Calculated properties

When Pb5H10N2Te2 (C2/c) (at 6 GPa) is calculated with sX-LDA, the calculated band gap is 0.79 eV. We ran HSE06 on RuSe2 (P63/mmc, #194) and found that its calculated band gap is 0.00 eV. In experiments on RuSe2 (Pa-3), the band gap is 0.9 eV. When Bi4Te4SeS (P2/m) (-1.5% uniaxial strain along [010]) is calculated with PBEsol0, the calculated band gap is 1.42 eV. When Bi2SbTe3 (P-3m1, #164) (-1.5% strain applied along the [0001] axis) is calculated with vdW-DF3-opt1, the calculated band gap is 0.00 eV. We ran mBJ on Cd2Mg3S3Se2 (Imm2) (+0.8% biaxial strain in the (010) plane) and found that its calculated band gap is 3.14 eV. We ran PBEsol on IrNi7 (Fm-3m, #225) and found that its calculated band gap is 0.00 eV. We ran r2SCAN on Ba3Sr2CaPd3Ag3 (C2) (-1% biaxial strain in the (100) plane) and found that its calculated band gap is 0.00 eV. We ran HSEsol on M-type LuTaO4 (C2/c) and found that its calculated band gap is 5.57 eV.